Compound	Space group	Method	Remark	net magnetic moment μ [μB per atom]
cubic Be32 S1 Se31	P-43m	DFT-r2SCAN	-	0.00
tetragonal Al2 La1 Mg4	P4₂/mnm	DFT-r2SCAN	-	0.00
Ba2TiS4	Pnma	r²SCAN+rVV10	-	0.00
hexagonal Bi2 Na3 P1 Sr3	P-62m	r²SCAN+rVV10	-	0.00
orthorhombic O2 Rb2	Immm	DFT-r2SCAN	-	0.00
tetragonal Li1 Pd1 Sn4	I4/mcm	r²SCAN+rVV10	-	0.00
tetragonal Cu4 K1 S3	P4/mmm	DFT-r2SCAN	-	0.00
triclinic Cr1 O56 P16 Zr7	P-1	DFT-PBEsol	the magnetic order is undecided	0.03
6H-BaTcO3	P63/mmc	DFT-r2SCAN	-	0.00
orthorhombic Ge1 La1	Pnma	r²SCAN+rVV10	the magnetic order is undecided	0.00
tetragonal Ag2 Al1 B1 Se4	I-4	DFT-r2SCAN	-	0.00
V8GaC4	C2/m	DFT-r2SCAN	-	0.00
cubic Os1 Si1	Pm-3m	DFT-r2SCAN	-	0.00
tetragonal Ca11 O16 Sr4 V1	I4/mmm	r²SCAN0	the magnetic order is undecided	0.09
orthorhombic BeSiN₂	-	DFT-HSE06	-	0.00
V64SnSi31C32	P-6m2	DFT-r2SCAN	-	0.00